Hf2AlN (space group R3m), constrained to the Hf2InN lattice / vdW-DF2 / density of states within about 0.2 eV of the Fermi level: 0.419 states/eV per atom / mean Fermi velocity: 4.386 10⁵ m/s